Simulation summary

formula & theory & remark & energy barrier for the surface reaction from the adsorbed initial state [eV] \\
\hline
surface reaction CH3CH(CH3)CH3_ads → CH3CH(CH2)CH3_ads + H_ads on IrAl(110), Al/Ir termination & RPBE//rev-vdW-DF2 & the reactant is unbound in this method, so this means little & 0.82 \\